Computed values

| compound | symmetry | functional | remark | formation energy [eV per atom] |
|---|---|---|---|---|
| ZrRuC | P-62m | PBE | - | -0.32 |
| Sn2CSi | P-4m2 | r²SCAN | - | 0.65 |
| Ba2SnTiO6 | Pmm2 | revPBE | doubtful: it includes the strain energy of another functional's geometry | -2.44 |
| W$_{3}$MoO$_{12}$ | P4/mmm | MS2 | doubtful: it includes the strain energy of another functional's geometry | -2.09 |
| MgCu$_{3}$S$_{2}$Se$_{2}$ | P3m1 | PBE | - | -0.35 |
| TaTiS$_{2}$Se$_{2}$ | P$\bar{6}$m2 | r²SCAN | doubtful: it includes the strain energy of another functional's geometry | -1.14 |
| Mo$_{8}$N$_{5}$ | Cmmm | optB86b-vdW | doubtful: it includes the strain energy of another functional's geometry | -0.44 |
| LiAg$_{3}$Rh$_{2}$O$_{6}$ | C2/m | MACE-MPA-0 (machine-learned potential) | - | -0.83 |